DFT results

AgBC4N4 (space group No. 215), Te replacing Ag (TeAg), 1 of 4 replaced by PBEsol -> net spin moment of the cell 1 μB, largest spin moment on one atom 0.295 μB
rutile-type SiO2, Au replacing Si (AuSi), 1 of 16 replaced by LDA -> net spin moment of the cell 0.999 μB, largest spin moment on one atom 0.451 μB
Ba3AlN3 (space group P63/m), neutral Al vacancy, 42-atom cell by r2SCAN -> net spin moment of the cell 3 μB
Ga6P3AsSb2 (space group No. 156), neutral Sb monovacancy (VSb) (site 2 of 2), supercell of 36 atoms by r2SCAN (remark: doubtful: two programs disagree under PBEsol) -> net spin moment of the cell 0.369 μB
Sr3Al2O6 (space group No. 139), P replacing O (PO) (next to 2 Al), 1 of 24 replaced by PBEsol -> net spin moment of the cell 1 μB, largest spin moment on one atom 0.387 μB
Mn2InTaO6 (space group No. 146), neutral Ta-on-Mn antisite defect (TaMn) (6-fold site), supercell of 40 atoms by PBEsol (remark: doubtful: the moment doesn't fit the electron count, so bands are partly filled on this k-mesh) -> net spin moment of the cell 4.222 μB, largest spin moment on one atom 4.055 μB
Y2Sc2GaN5 (space group No. 160), Mn replacing Sc (MnSc) (site 2 of 2), 1 of 6 replaced by r2SCAN+rVV10 -> net spin moment of the cell 4 μB, largest spin moment on one atom 3.600 μB
corundum-type In2O3 (space group No. 167), Pd replacing In (PdIn), 1 of 12 replaced by r2SCAN -> net spin moment of the cell 0.960 μB, largest spin moment on one atom 0.632 μB
stannite Cu2HgSiTe4, Mo replacing Si (MoSi), 1 of 5 replaced by LDA (remark: doubtful: the moment doesn't fit the electron count, so bands are partly filled on this k-mesh) -> net spin moment of the cell 1.61 μB, largest spin moment on one atom 1.088 μB
MgC2 (space group No. 136), Rh replacing Mg (RhMg), 1 of 16 replaced by GAM -> net spin moment of the cell 1 μB, largest spin moment on one atom 0.824 μB
CuCrO2 (space group No. 12), neutral interstitial H (H_i), supercell of 32 atoms by r2SCAN-L -> net spin moment of the cell 1 μB, largest spin moment on one atom 2.725 μB
ScGa3Al2N6 (space group No. 115), neutral N monovacancy (VN) (site 2 of 3), supercell of 48 atoms by BEEF-vdW (remark: doubtful: the moment doesn't fit the electron count, so bands are partly filled on this k-mesh) -> net spin moment of the cell 0.557 μB, largest spin moment on one atom 0.088 μB
SrAl2O4 (space group No. 173), F replacing O (FO) (site 2 of 4), 1 of 24 replaced by HSE06 (remark: doubtful) -> net spin moment of the cell 0.250 μB, largest spin moment on one atom 0.006 μB
Tl2GeSe3 (space group No. 2), vanadium replacing Ge, 1 of 6 replaced by r2SCAN+rVV10 -> net spin moment of the cell 1 μB, largest spin moment on one atom 1.030 μB
CdGa2Se2Te2 (space group No. 5), Sb replacing Te (SbTe), 1 of 10 replaced by PBEsol -> net spin moment of the cell 0.926 μB, largest spin moment on one atom 0.226 μB
CdIn2O4 (space group No. 141), Pt replacing In (PtIn), 1 of 8 replaced by AM05 (remark: doubtful) -> net spin moment of the cell 0.221 μB, largest spin moment on one atom 0.080 μB